Simulation summary

3C-SiC (space group F-43m), Co on Si's site, 3C polytype, charge -2, spin 3/2, about Td symmetry, nucleus: Co with 4 C at 2.02 Å, part of the defect and with the most spin; DD-PBE0 on HSE06 geometries; atomic spin population (Voronoi partitioning) 2.292 electrons